First-principles data

Within the study of a defect in DD-RSH-CAM (with r2SCAN+rVV10's lattice and size correction), fluorine at an interstitial site in SnO in Pmn2$_1$, orthorhombic is found to have a defect's donor level by DD-RSH-CAM, below the conduction-band bottom of 1.49 eV, a defect's acceptor level by DD-RSH-CAM, above the valence-band top of 0.96 eV and a defect's deepest level by DD-RSH-CAM, from the nearer band edge of 0.96 eV.
PbSn$_4$Te$_5$(112) surface in I4/mmm, tetragonal was studied in r2SCAN+rVV10, where its surface energy equals 0.3 J/m2.
Within r2SCANh, Be$_8$AlSn$_7$As$_{16}$ in I$\bar{4}$, tetragonal is found to have a calculated band gap of 0.0 eV.
Within r2SCAN+rVV10, Mg$_3$Hg$_{12}$WS$_{16}$ in I$\bar{4}$3m, cubic (remark: the magnetic order is undecided) is found to have a magnetic moment of 0.0 μB/atom.
Within r2SCAN+U, Mn2VO5 in C2/c is found to have a formation energy of -2.2 eV/atom.
Nitrogen at an interstitial site in UZrC$_2$ in R$\bar{3}$m, rhombohedral was studied in DFT (r2SCAN), where its volume that one added N atom takes up equals 6.4 Å³ and its change of the cell's net moment with one N atom added equals 3.31 μB.
Within r2SCAN+rVV10, NaCaAs in P4/nmm, tetragonal is found to have a volume of 30 Å³/atom.
NaBaIrH6 in F-43m was studied in hybrid DFT (HSE06), where its calculated least direct gap equals 4.59 eV.
K$_2$ZnSe$_2$ in Ibam, orthorhombic was studied in DFT (r2SCAN), where its bulk modulus equals 24 GPa.
CaCuAs2O7 in P21/c was studied in DFT (r2SCAN), where its density equals 4.30 g/cm³, its energy above competing phases equals 18 meV/atom and its cohesive energy equals 4.58 eV/atom.
Within DFT (r2SCAN), IrGe in Pnma, orthorhombic is found to have a shear modulus of 70 GPa and a Young's modulus of 186 GPa.
Within DFT (r2SCAN), GdRhAl in Pnma is found to have a volume of 19 Å³/atom.
The (110) surface of Sc3AlO in Pm-3m was studied in r2SCAN+rVV10, where its work function equals 2.9 eV.
MnSc$_3$O$_6$ in R$\bar{3}$, rhombohedral was studied in DFT (r2SCAN), where its density equals 4.12 g/cm³, its energy above competing phases equals 37 meV/atom and its cohesive energy equals 6.61 eV/atom.
ullmannite-type PdSbSe was studied in r2SCAN+rVV10, where its shear modulus equals 37 GPa and its Young's modulus equals 99 GPa.
Within rev-vdW-DF2, TaNbSe in P4/nmm, tetragonal is found to have a volume of 19 Å³/atom.
Within DFT (r2SCAN), AlTa$_{11}$N$_{12}$(10$\bar{1}$0) surface in R32, rhombohedral is found to have a work function of 4.5 eV.
Within DFT (r2SCAN), CdAlON(010) surface in Pca2$_1$, orthorhombic is found to have an ionization potential of 5.2 eV.
Cr$_4$OsGaC$_2$ in P$\bar{6}$m2, hexagonal was studied in DFT (r2SCAN), where its calculated band gap equals 0.0 eV.
Within r2SCAN+rVV10, LiBaPb$_{11}$ in C2/m, monoclinic (non-spin-polarized) is found to have a volume of 31 Å³/atom.
Within GW (G0W0@r2SCAN), K$_2$SrNb$_5$SbCl$_{18}$ in P1, triclinic (start: r²SCAN) is found to have a calculated band gap of 2.2 eV.
Within r2SCAN+rVV10, Ag$_2$Cd$_3$Cl$_8$ in C2/m, monoclinic is found to have a formation energy of -1.2 eV/atom.
Cu2Ga2TeSe3 in C2 was studied in DFT (r2SCAN), where its density equals 5.66 g/cm³, its energy above competing phases equals 14 meV/atom and its cohesive energy equals 3.42 eV/atom.
The dilute limit of Na doping in fluorite-type CoSi$_2$ was studied in DFT (r2SCAN), where its heat of solution of Na equals 3.26 eV, its heat of solution of Na at saturation equals 3.26 eV, its change of volume by one atom of Na equals 8.1 Å³ and its binding energy of Na with a vacancy equals 1.07 eV.